First-principles data

antiferrodistortive SrTiO3, Ag_Ti, charge 0, spin 1/2, about C1 symmetry, nucleus: O with 1 Ti at 1.96 Å, 1 Ag at 1.99 Å and 3 Sr at 2.62 to 2.82 Å, 1.99 Å from the atom with the most spin | HSE06 (remark: this charge is never the stable one; some of the distortion may be the host's own) | spin-up minus spin-down p occupation in the atom's PAW sphere 0.028 electrons
baddeleyite (ZrO2), Zn_Zr, charge -1, spin 1/2, about C1 symmetry, nucleus: O with 3 Zr at 2.15 to 2.24 Å and 1 Zn at 2.34 Å, 2.61 Å from the atom with the most spin | HSE06 (remark: this charge is never the stable one) | spin-up minus spin-down p occupation in the atom's PAW sphere 0.036 electrons
alpha-Al2O3 (space group R-3c), Ga on Al's site next to Mg on Al's site, charge 0, spin 1/2, about C1 symmetry, nucleus: O with 4 Al at 1.88 to 2.03 Å, 2.48 Å from the atom with the most spin | HSE06 | spin-up minus spin-down p occupation in the atom's PAW sphere 0.131 electrons
beta-Si3N4 (space group P63/m), Os on Si's site, charge -1, spin 1/2, about Cs symmetry, nucleus: N with 2 Si at 1.66 to 1.68 Å and 1 Os at 2.01 Å, 2.01 Å from the atom with the most spin, mean of 2 alike | HSE06 | spin-up minus spin-down p occupation in the atom's PAW sphere 0.027 electrons
wurtzite GaN (space group No. 186), Li_i–Li_Ga, charge 0, spin 1/2, about Cs symmetry, nucleus: N with 4 Ga at 1.93 to 1.95 Å, 2.98 Å from the atom with the most spin, mean of 2 alike | HSE06 | spin-up minus spin-down p occupation in the atom's PAW sphere 0.042 electrons
diamond (C), Be_C–Al_C, charge +1, spin 1, about C3v symmetry, nucleus: Be with 6 C at 1.66 to 1.85 Å and 1 Al at 1.94 Å, part of the defect, 3.46 Å from the atom with the most spin | HSE06 | spin-up minus spin-down p occupation in the atom's PAW sphere 0.015 electrons
beta-Ga2O3, Zn_Ga–N_O, charge +2, spin 1, on the Ga site with 4 O at a mean 1.84 Å and the O site with 3 Ga at a mean 1.91 Å, about C1 symmetry, nucleus: O with 1 N at 1.27 Å and 1 Ga at 2.05 Å, 1.27 Å from the atom with the most spin | HSE06 (remark: the ground state is unsure) | spin-up minus spin-down p occupation in the atom's PAW sphere 0.328 electrons
B4 ZnO, Na_Zn–N_O, charge +2, spin 1, about C1 symmetry, nucleus: O with 4 Zn at 1.93 to 1.98 Å, 3.15 Å from the atom with the most spin | HSE06 | spin-up minus spin-down p occupation in the atom's PAW sphere 0.012 electrons